crystal & theory & remark & adsorption energy from the free atom (negative if bound) [eV] \\
\hline
homoepitaxial Ni adatom on Ni(111) under 1.5% biaxial compressive strain & r2SCAN+rVV10 & this method missed its lab check on metal adatoms & -3.593 \\
lone Mo adatom on the Ga-alloyed Cu(100) surface, with Ga in 25% of top-layer sites & RPBE & the same calculation in r2SCAN+rVV10 missed its lab check on metal adatoms; the adatom is metastable, as it's lower once it enters or rearranges the surface; the added element's arrangement is assumed & -2.222 \\
a single Mo adatom on monolayer MoS2 under 3% of biaxial tension & rev-vdW-DF2 & the same calculation in r2SCAN+rVV10 missed its lab check on metal adatoms & -3.405 \\
a single Cu adatom on bare WC(0001), ending in W & RPBE & the same calculation in r2SCAN+rVV10 missed its lab check on metal adatoms & -2.906 \\